{"formula": "Zr₂AuGe₂(100)", "sg": "P4/mbm, no. 127", "case": "6.8 Å film", "xc": "MS1", "average DOS within approximately ±0.2 eV of the Fermi level [states/eV per atom]": 0.744}
{"formula": "Hf₃Zr₂Ti₂N₇(001)", "sg": "C2/m, no. 12", "case": "13.9 Å film", "xc": "r²SCAN", "average DOS within approximately ±0.2 eV of the Fermi level [states/eV per atom]": 0.413}
{"formula": "Ir₂CoGe₄", "case": "thin film exposing the (110) face, about 10 Å thick (on the ordered crystal's own axes), with Si for the outermost Ge", "xc": "r²SCAN", "average DOS within approximately ±0.2 eV of the Fermi level [states/eV per atom]": 0.596}
{"formula": "Ca₃AgIn₂(110)", "sg": "P4/mmm, no. 123", "case": "7.8 Å film", "xc": "r2SCAN+SOC", "remark": "doubtful", "average DOS within approximately ±0.2 eV of the Fermi level [states/eV per atom]": 0.564}
{"formula": "uranium disilicide (USi₂)", "sg": "I4₁/amd, no. 141", "case": "(100) facet, 5.8 Å film", "xc": "r²SCAN", "average DOS within approximately ±0.2 eV of the Fermi level [states/eV per atom]": 1.789}
{"formula": "TaWMo₂(010)", "sg": "Immm, no. 71", "case": "11.2 Å film", "xc": "GGA-PBEsol", "average DOS within approximately ±0.2 eV of the Fermi level [states/eV per atom]": 0.726}
{"formula": "K₂NiCl₄(001)", "sg": "I4/mmm, no. 139", "case": "15.0 Å film", "xc": "PBEsol+SOC", "average DOS within approximately ±0.2 eV of the Fermi level [states/eV per atom]": 0.283, "maximum local spin moment [μB]": 0.489, "largest single-atom μ_orb (magnitude) [μB]": 0.006}
{"formula": "Ca₆O₅F(010)", "sg": "C2/m, no. 12", "case": "5.1 Å film", "xc": "AM05", "average DOS within approximately ±0.2 eV of the Fermi level [states/eV per atom]": 0.155}
{"formula": "Lu2SnCl2", "sg": "P-3m1", "case": "sheet, 1 layer", "xc": "rev-vdW-DF2", "average DOS within approximately ±0.2 eV of the Fermi level [states/eV per atom]": 0.273}
{"formula": "Pd₂AuBi", "case": "thin film exposing the (110) face, about 9 Å thick, with Cu for the outermost Au", "xc": "r²SCAN", "remark": "doubtful", "average DOS within approximately ±0.2 eV of the Fermi level [states/eV per atom]": 0.458}
{"formula": "Ni₇Zn₃(100)", "sg": "C2/m, no. 12", "case": "12.4 Å film", "xc": "HSE12s", "remark": "doubtful: the run may have ended in a false, metastable or unconverged electronic or spin state", "average DOS within approximately ±0.2 eV of the Fermi level [states/eV per atom]": 0.204, "spin polarization P close to the Fermi level [%]": 2.16, "maximum local spin moment [μB]": 1.032}
{"formula": "Pd₄Au₂Cu₅(100)", "sg": "C2/m, no. 12", "case": "12.8 Å film", "xc": "GGA-PBEsol", "remark": "doubtful", "average DOS within approximately ±0.2 eV of the Fermi level [states/eV per atom]": 0.401}
{"formula": "BaAg₂AlSe₄(010)", "sg": "I222, no. 23", "case": "10.7 Å film", "xc": "HSE", "average DOS within approximately ±0.2 eV of the Fermi level [states/eV per atom]": 0.316}
{"formula": "vanadium aluminum carbide (V₂AlC)", "sg": "R3m, no. 160", "case": "(112̄0) facet, 8.6 Å film", "xc": "HSE", "average DOS within approximately ±0.2 eV of the Fermi level [states/eV per atom]": 0.366}
{"formula": "WSnS₄", "sg": "Pmmn, no. 59", "case": "ultrathin sheet, 4 layers", "xc": "optB86b-vdW", "average DOS within approximately ±0.2 eV of the Fermi level [states/eV per atom]": 0.327}
{"formula": "SrMg2Zn2", "sg": "I4/mmm", "case": "(100) surface, 11.0 Å film", "xc": "r2SCAN+rVV10", "average DOS within approximately ±0.2 eV of the Fermi level [states/eV per atom]": 0.556}
{"formula": "NbWMn4", "sg": "P-3m1", "case": "(10-10) surface, 12.2 Å film", "xc": "HSE", "remark": "doubtful: the cells may be in different spin or electronic states, so their differences needn't come from the stated change", "average DOS within approximately ±0.2 eV of the Fermi level [states/eV per atom]": 0.773}
{"formula": "CaMgYZn(110)", "sg": "F4̄3m, no. 216", "case": "7.8 Å film", "xc": "GGA-PBEsol", "average DOS within approximately ±0.2 eV of the Fermi level [states/eV per atom]": 1.161}
{"formula": "Sr₂N₂F(010)", "sg": "C2/c, no. 15", "case": "4.2 Å film", "xc": "r²SCAN", "average DOS within approximately ±0.2 eV of the Fermi level [states/eV per atom]": 0.851}
{"formula": "PdPtGe", "sg": "P6₃mc, no. 186", "xc": "r2SCAN+SOC", "average DOS within approximately ±0.2 eV of the Fermi level [states/eV per atom]": 0.317}
{"formula": "Mg₆La₂Ge₃", "case": "thin film exposing the (101̄0) face, about 7 Å thick (on the ordered crystal's own axes), with Sn for the outermost Ge", "xc": "optB86b-vdW", "average DOS within approximately ±0.2 eV of the Fermi level [states/eV per atom]": 0.560}
{"formula": "Ni₂TlSe₂", "sg": "I4/mmm, no. 139", "xc": "rVV10", "average DOS within approximately ±0.2 eV of the Fermi level [states/eV per atom]": 0.947}
{"formula": "iron dinitride (FeN₂)", "sg": "Pnnm, no. 58", "case": "(010) facet, 6.8 Å film", "xc": "DFT-LDA", "average DOS within approximately ±0.2 eV of the Fermi level [states/eV per atom]": 0.889}
{"formula": "BaYPt₂(110)", "sg": "P4/mmm, no. 123", "case": "10.1 Å film", "xc": "DFT-LDA", "remark": "doubtful", "average DOS within approximately ±0.2 eV of the Fermi level [states/eV per atom]": 0.501}
{"formula": "Y₂Cu₂Ga(010)", "sg": "C2/c, no. 15", "case": "10.8 Å film", "xc": "rMS-RPBEl", "average DOS within approximately ±0.2 eV of the Fermi level [states/eV per atom]": 0.779}
{"formula": "ZrNiSi₂(001)", "sg": "Cmcm, no. 63", "case": "5.7 Å film", "xc": "GGA-PBEsol", "average DOS within approximately ±0.2 eV of the Fermi level [states/eV per atom]": 0.660}
{"formula": "CaCo₂Sn₂", "sg": "I4/mmm, no. 139", "xc": "PBEsol+SOC", "average DOS within approximately ±0.2 eV of the Fermi level [states/eV per atom]": 0.659}
{"formula": "La₃Rh₂CuIn₃(101̄0)", "sg": "P6̄2m, no. 189", "case": "19.5 Å film", "xc": "r2SCAN+SOC", "average DOS within approximately ±0.2 eV of the Fermi level [states/eV per atom]": 0.604}
{"formula": "TiNbWAl", "sg": "P4mm", "case": "(110) surface, 4.6 Å film", "xc": "GGA-PBEsol", "average DOS within approximately ±0.2 eV of the Fermi level [states/eV per atom]": 1.227}
{"formula": "Au₈ZnAl₂(100)", "sg": "P1̄, no. 2", "case": "9.0 Å film", "xc": "GGA-PBEsol", "remark": "doubtful: the cells may differ in a second way, such as a distortion that only some of them made, so their differences needn't come from the stated change", "average DOS within approximately ±0.2 eV of the Fermi level [states/eV per atom]": 0.338}
{"formula": "CaHg₂(112̄0)", "sg": "P6/mmm, no. 191", "case": "12.2 Å film", "xc": "HSEsol", "remark": "doubtful", "average DOS within approximately ±0.2 eV of the Fermi level [states/eV per atom]": 0.507}
{"formula": "NiZnAl₄(110)", "sg": "I4₁/amd, no. 141", "case": "8.2 Å film", "xc": "HSE", "average DOS within approximately ±0.2 eV of the Fermi level [states/eV per atom]": 0.340}